Task: estimate the r²SCAN result for Ta substituting for Nb (next to 12 Co and 4 Nb) in TiNb3Co8 (P3m1) (1 in 9) (remark: doubtful).
Answer: lattice constant a 4.784 Å, lattice constant c 7.780 Å, mean distance from the doped site to its 16 nearest neighbours 2.833 Å and change in volume per atom -0.091 %

Task: estimate the HSE result for Br at the O position (Br_O) (3-fold site) in M-yttrium tantalate (substituted fraction x = 1/16).
Answer: lattice constant a 7.043 Å, lattice constant b 11.18 Å, lattice constant c 5.108 Å, mean distance from the doped site to its nearest neighbour 2.546 Å and change in volume per atom 5.551 %

Task: estimate the r²SCAN result for Pt4Cu5Al (P-1).
Answer: lattice constant a 4.430 Å, lattice constant b 5.272 Å and lattice constant c 6.126 Å

Q: What does HISS give for Cu at the Ni position (Cu_Ni) in ZrNiSi2 (Cmcm) (substituted fraction x = 1/8)?
A: The density of states within about 0.4 eV of the Fermi level is 0.198 states/eV per atom.